Simulation summary

We ran r2SCAN on Ti$_3$Ni$_2$RhGa$_3$ (P$\bar{6}$2m) and found that its reflectance at 450 nm is 52 %, its reflectance at 550 nm is 56 %, its reflectance at 633 nm is 56 % and its reflectance at 650 nm is 56 %.
We ran r2SCAN on Au$_2$SiSb (R$\bar{3}$m) and found that its reflectance at 450 nm is 79 %, its reflectance at 550 nm is 80 %, its reflectance at 633 nm is 81 % and its reflectance at 650 nm is 81 %.